Computed values

r2SCAN+rVV10 predicts that one N2 molecule in glassy As2Se3 (at the saddle point of the hop through one cell's limiting aperture, centered 2.17 Å from the closest atom of the undeformed glass, nearest contact N–As 2.96 Å) (remark: a learned potential made the glass; one of the path's saddles is unconfirmed, so the barrier may be too low; a lower path may be missing; the top is approximate, as no saddle converged) has a rigid-host harmonic ω_max of the guest of 2420 cm-1, a harmonic wavenumber ν̃ of the 2nd highest guest mode in a rigid glass matrix of 240 cm-1, a 3rd highest harmonic vibrational wavenumber of the guest in the rigid glass of 160 cm-1, a 4th largest harmonic wavenumber of the guest species with the host immobilized of 130 cm-1 and a 5th largest harmonic wavenumber of the guest species with the host immobilized of 100 cm-1. r2SCAN+rVV10 gives one Ar atom in glassy GeO2 (most stable site in a single supercell, center 3.15 Å from the nearest unperturbed host atom, shortest guest–host distance d(Ar–O) = 3.17 Å, static) (remark: a learned potential made the glass) a rigid-host harmonic ω_max of the guest of 70 cm-1, a harmonic wavenumber ν̃ of the 2nd highest guest mode in a rigid glass matrix of 40 cm-1 and a 3rd highest harmonic vibrational wavenumber of the guest in the rigid glass of 30 cm-1. r2SCAN+rVV10 predicts that one Ne atom in glassy La2Si2O7 (at one cell's bottleneck, in a ring of 3 La, 1 Si and 4 O atoms, centred 1.3 Å from the nearest atom of the undisturbed glass, closest contact Ne to O 2.42 Å, at the transition state) (remark: a learned potential made the glass; bonds of the glass change) has a rigid-host harmonic ω_max of the guest of 310 cm-1 and a harmonic wavenumber ν̃ of the 2nd highest guest mode in a rigid glass matrix of 220 cm-1. r2SCAN+rVV10 gives one triplet O2 molecule in amorphous Sc2O3 (at one cell's bottleneck, in a ring of 4 Sc and 4 O atoms, centred 1.84 Å from the nearest atom of the undisturbed glass, closest contact O to O 2.08 Å, at the transition state) (remark: a learned potential made the glass; bonds of the glass change; the search can miss sites where the gas takes an electron or reacts; for the intact gas, which may also react with the glass; the gas is partly an ion, which semilocal DFT favours; some of the gas's spin passes to the glass; a lower path may be missing) a rigid-host harmonic ω_max of the guest of 900 cm-1, a harmonic wavenumber ν̃ of the 2nd highest guest mode in a rigid glass matrix of 560 cm-1, a 3rd highest harmonic vibrational wavenumber of the guest in the rigid glass of 400 cm-1, a 4th largest harmonic wavenumber of the guest species with the host immobilized of 370 cm-1 and a 5th largest harmonic wavenumber of the guest species with the host immobilized of 320 cm-1. r2SCAN+rVV10 predicts that one CO molecule in glassy GeS2 (at the saddle point of the hop through one cell's limiting aperture, centered 2.52 Å from the closest atom of the undeformed glass, nearest contact C–S 2.91 Å) (remark: a learned potential made the glass; one of the path's saddles is unconfirmed, so the barrier may be too low) has a rigid-host harmonic ω_max of the guest of 2120 cm-1, a harmonic wavenumber ν̃ of the 2nd highest guest mode in a rigid glass matrix of 220 cm-1, a 3rd highest harmonic vibrational wavenumber of the guest in the rigid glass of 160 cm-1, a 4th largest harmonic wavenumber of the guest species with the host immobilized of 140 cm-1 and a 5th largest harmonic wavenumber of the guest species with the host immobilized of 100 cm-1. r2SCAN+rVV10 predicts that one H2O molecule in borosilicate glass with four B to 15 Si (modelled as Si30B8O72) (at one cell's lowest site, centred 2.54 Å from the nearest atom of the undisturbed glass, closest contact H to O 2.02 Å, at rest) (remark: the glass is a bond-switching model) has a rigid-host harmonic ω_max of the guest of 3820 cm-1, a harmonic wavenumber ν̃ of the 2nd highest guest mode in a rigid glass matrix of 3690 cm-1, a 3rd highest harmonic vibrational wavenumber of the guest in the rigid glass of 1590 cm-1, a 4th largest harmonic wavenumber of the guest species with the host immobilized of 530 cm-1, a 5th largest harmonic wavenumber of the guest species with the host immobilized of 400 cm-1 and a 6th largest harmonic wavenumber of the guest species with the host immobilized of 280 cm-1.